At the r2SCAN+rVV10 level, α-V2O5 (Pmmn) shows a magnetization M of 0.0 Bohr magnetons per atom.